First-principles data

transition-state theory on optB88-vdW//r2SCAN+rVV10 gives tetrakis(ethylmethylamido)hafnium adsorbed on a full inhibitor layer of butanethiol (bound by BuSH → C4H9S* + ½ H2; 6.1 per nm²) on clean (111) facet of Cu (1.48 nm² cell) (remark: not checked against measurements; with estimated vibrations) a log10 of the molecular desorption rate constant in s⁻¹ at 150 °C of 11.8.

transition-state theory on optB88-vdW//r2SCAN+rVV10 gives HfCl4 adsorbed on a full inhibitor layer of isopropanol (bound by iPrOH → C3H7O* + ½ H2; 3.8 per nm²) on clean (0001) facet of Ru (1.57 nm² cell) (remark: not checked against measurements; it binds more strongly between the inhibitors; rates may be too high at low temperature; with estimated vibrations) a log10 of the molecular desorption rate constant in s⁻¹ at 150 °C of 11.6 and a log10 of the molecular desorption rate constant in s⁻¹ at 250 °C of 12.6.

transition-state theory on optB88-vdW//r2SCAN+rVV10 predicts that tetrakis(dimethylamido)zirconium adsorbed on a full inhibitor layer of bis(dimethylamino)dimethylsilane (bound by SiMe2(NMe2)2 + H* → SiC4H12N* + C2H7N; 2.1 per nm²) on a-SiO2 slab with 4.1 surface OH per nm² (1.45 nm² cell) (remark: not checked against measurements; one patch of a glass that a learned potential made; the slab has a lower form; with estimated vibrations) has a log10 of the molecular desorption rate constant in s⁻¹ at 150 °C of 8.4, a log10 of the molecular desorption rate constant in s⁻¹ at 250 °C of 10.4 and a log10 of the molecular desorption rate constant in s⁻¹ at 350 °C of 11.8.

transition-state theory on r2SCAN+rVV10 gives bis(ethylcyclopentadienyl)ruthenium adsorbed on a full inhibitor layer of butylphosphonic acid (bound by BuPO3H2 + H* → PC4H10O3* + H2; 5.1 per nm²) on dimerized Si(100)-(2×1) surface saturated with one H atom per dimer atom (1.18 nm² cell) (remark: not checked against measurements; with estimated vibrations) a log10 of the molecular desorption rate constant in s⁻¹ at 150 °C of 12.2.

transition-state theory on r2SCAN+rVV10 gives MoO2Cl2 adsorbed on a full inhibitor layer of bis(dimethylamino)dimethylsilane (bound by SiMe2(NMe2)2 + H* → SiC4H12N* + C2H7N; 2.0 per nm²) on β-Si3N4(0001) with 6.0 OH/nm² and 6.0 NH/nm² (1.50 nm² cell) (remark: not checked against measurements; the slab has a lower form; with estimated vibrations) a log10 of the molecular desorption rate constant in s⁻¹ at 250 °C of 12.2.

transition-state theory on ωB97M-V//r2SCAN+rVV10 gives tetrakis(dimethylamido)hafnium adsorbed on a full inhibitor layer of aniline (bound by aniline + OH* → C6H6N* + H2O; 4.2 per nm²) on a-HfO2 slab with 6.7 surface OH per nm² (1.19 nm² cell) (remark: not checked against measurements; one patch of a glass that a learned potential made; with estimated vibrations) a log10 of the molecular desorption rate constant in s⁻¹ at 150 °C of 10.6 and a log10 of the molecular desorption rate constant in s⁻¹ at 250 °C of 12.3.

transition-state theory on rev-vdW-DF2//r2SCAN+rVV10 predicts that bis(cyclopentadienyl)dihydridomolybdenum adsorbed on a full inhibitor layer of acetylacetone (enol) (bound by Hacac → C5H7O2* + ½ H2; 2.7 per nm²) on bare W(110) (1.48 nm² cell) (remark: not checked against measurements; with estimated vibrations) has a log10 of the molecular desorption rate constant in s⁻¹ at 150 °C of 12.7.

transition-state theory on optB88-vdW//r2SCAN+rVV10 gives W(CO)6 adsorbed on a full inhibitor layer of aniline (bound by aniline + OH* → C6H6N* + H2O; 4.5 per nm²) on amorphous Al2O3 with 7.2 OH per nm² (1.11 nm² cell) (remark: not checked against measurements; one patch of a glass that a learned potential made; the slab has a lower form; with estimated vibrations) a log10 of the molecular desorption rate constant in s⁻¹ at 150 °C of 12.2.

transition-state theory on rev-vdW-DF2//r2SCAN+rVV10 gives tricarbonyl(trimethylenemethane)ruthenium adsorbed on a full inhibitor layer of 1,2,4-triazole (bound by triazole → C2H2N3* + ½ H2; 5.6 per nm²) on clean (100) surface of TiN (1.78 nm² cell) (remark: not checked against measurements; with estimated vibrations) a log10 of the molecular desorption rate constant in s⁻¹ at 150 °C of 12.4.